1. symmetric Σ17 (334) tilt boundary about [1-10] in diamond-structured Si: DFT-PBEsol (remark: from thin grains and few k-points, so it can be tenths of an eV off; may depend on the cell's size) highest occupied level minus bulk valence band maximum -0.02 eV, lowest unoccupied level relative to the bulk CBM 0.01 eV